Sc incorporated on the La sublattice in double perovskite lanthanum zinc titanate (sublattice concentration 1/8) was studied in HSE, where its substitutional energy equals 1.05 eV.

An isolated sheet of monoclinic Zr₂Se₃Te (space group Cc, #9) (1 ML) was studied in HISS+SOC, where its ionization potential (IP) equals 5.75 eV.

Within LDA, Sn substituting for Li in Li2O (space group Fm-3m) (3.12% Sn) (remark: doubtful) is found to have a net spin magnetisation per cell of 0.405 Bohr magnetons and a maximum spin magnetic moment on a single atom of 0.121 Bohr magnetons.

A neutral Ta vacancy in tetragonal Mo₂WTa (space group P4/mmm, #123) (32 atoms per supercell) was studied in r2SCAN+SOC, where its electronic DOS in a window of about ±0.4 eV centered on the Fermi energy equals 0.592 states/eV per atom.

Ni incorporated on the Ru sublattice (8-fold site) in rhombohedral Al₄CoRhRu₂ (space group R3m, #160) (sublattice concentration 1/8) was studied in PBEsol+DMFT, where its largest lasting magnetic moment of any d shell in the paramagnetic regime equals 0.269 Bohr magnetons and its max. instantaneous d moment equals 1.373 Bohr magnetons.

Within HSE, a neutral Ti-on-Cu antisite in cubic CuTi₃ (space group Pm3̄n, #223) (32 atoms per supercell) is found to have an electronic DOS in a window of about ±0.4 eV centered on the Fermi energy of 0.857 states/eV per atom.

rhombohedral Al₃VZr₂ (space group R3̄m, #166) was studied in LDA, where its electronic DOS in a window of about ±0.4 eV centered on the Fermi energy equals 0.923 states/eV per atom.

Within PET-MAD-S 1.6 (machine-learned potential), the (010) surface of Ca3PdCu (space group P21/m) (4.2 Å film) is found to have a specific surface energy of 0.71 J m-2.

Within SCAN+rVV10, a neutral Rh vacancy in tetragonal Au₂RhSc₃ (space group P4/mmm, #123) (24 atoms per supercell) is found to have an electronic DOS in a window of about ±0.4 eV centered on the Fermi energy of 0.643 states/eV per atom.

triclinic Zn₅HgS₄Se₂ (space group P1, #1) was studied in HSE, where its computed widest band gap in the vicinity of the Fermi level equals 2.014 eV and its computed E_LUMO − E_HOMO equals 2.014 eV.

Within HSE, hexagonal Mo₂WC₃ (space group P6̄2m, #189) is found to have an electronic DOS in a window of about ±0.4 eV centered on the Fermi energy of 0.150 states/eV per atom.

Within r²SCAN, MgSn2 (space group C2/m) is found to have a V/N of 25.2 Å3/atom.